DFT results

a-In–Ga–Zn–O with cation ratio In:Ga:Zn = 2:1:3, O atom (neighbours Zn at 1.97 Å (which has 4 O), In at 2.14 Å (5 O), Zn at 2.20 Å (4 O), In at 2.29 Å (6 O)), sample 4, generated by quenching, no defect introduced, smeared by 1 eV, energy axis anchored to the peak position measured for ZnO / r2SCAN with half a core hole (remark: not checked against measurements; a learned potential made the glass) / σ_peak (O K-edge absorption, 1st of 2 peaks): 0.81 Mb / absolute height of the 2nd of 2 peaks in the oxygen K-edge absorption spectrum: 1.10 Mb
hexagonal zinc oxide ZnO (P63mc), wurtzite, uniaxial tension along [2-1-13], all other stress components relaxed / RPBE (remark: not checked against measurements) / engineering strain corresponding to the ideal tensile strength: 20 %
amorphous In-Zn-O with In:Zn = 5:1, H atom (of a hydroxyl; nearest O at 0.979 and 2.71 Å; its O has In at 2.18 Å (which has 4 O), In at 2.32 Å (6 O), In at 2.32 Å (6 O)) at interstitial H (charge -1; as a hydroxyl; nearest metals In at 2.4 Å, In at 2.7 Å, In at 2.8 Å, In at 2.8 Å and Zn at 3.2 Å) / LAK on r2SCAN geometries (remark: such values missed their lab check, which had only other elements; a learned potential made the glass; it may ionize in a larger cell; metals trap two of the electrons, and in HSE06 such forms are almost never as stable as charge +1; includes a lasting rearrangement of the glass) / electric quadrupole coupling constant C_Q of the ²H nucleus: 0.262 MHz / EFG asymmetry parameter η: 0.02
(2×2) phase of fcc-site O on Ir(111) at 1/4 ML coverage, C atom (bonded to H and C, and to 2 Ir of the surface) of intact adsorbed C2H2, surface coverage 0.98 nm⁻² / PBEsol ΔSCF on r2SCAN+rVV10 geometries (remark: a bond of the surface opens) / C 1s core-level binding energy (CLBE, Fermi-level reference, aligned to one measured peak): 283.59 eV
a-In–Ga–Zn–O with cation ratio In:Ga:Zn = 1:3:6, O atom (bonded to 1 In and 2 Zn at 1.92 to 2.07 Å), pristine structure from quench run 7 / r2SCAN with semicore states (remark: such values missed their lab check; a learned potential made the glass) / oxygen-17 quadrupolar coupling C_Q: 3.87 MHz
amorphous Ga-Zn-O with Ga:Zn = 1:1, O atom (bonded to 3 Ga at 1.85 to 1.91 Å), pristine structure from quench run 7 / LAK on r2SCAN geometries (remark: such values missed their lab check; a learned potential made the glass) / oxygen-17 quadrupolar coupling C_Q: 5.20 MHz
Ge, carbon-vacancy complex (C_Ge–V_Ge), at the measured lattice, charge -3, spin 1/2, about Cs symmetry, nucleus: Ge with 3 Ge at 2.50 to 2.51 Å, 4.12 Å from the atom with the most spin, mean of 2 alike / HSE06 (remark: the isotropic part lacks core polarization) / a_iso(⁷³Ge): -8.95 MHz / b(⁷³Ge) (hyperfine tensor with A∥ = a + 2b): -0.36 MHz
Mo(110) surface with a 1/2 ML (2×1) oxygen overlayer in threefold sites, In atom (in C2H6In; bonded to 2 C, and to 2 O of the surface) of the adsorbed product of the step InMe3 → InMe2* + Me*, surface coverage 0.89 nm⁻² / r2SCAN on r2SCAN+rVV10 geometries (remark: the product may have lower forms) / Q_Bader of In (ground state): 1.38 e / net Bader charge of the core-ionized indium atom, core-hole charge included: 1.70 e / ΔN_Bader of the adsorbate (core-hole state minus ground state, overestimates charge transfer): 0.49